DFT results

[HISS] near-interface Si dangling-bond defect (three C neighbors) in the polar-face SiO2/4H-SiC stack after substitution of Sb for the undercoordinated atom, 0.8 Å into the 4H-SiC from interface 1, the Si face, (0001), of 4H-SiC against SiO2 (remark: one site in one model; the same calculation in HSE06 missed its lab check): position of the +1/0 charge transition level relative to the valence-band maximum of 4H-SiC = 0.65 eV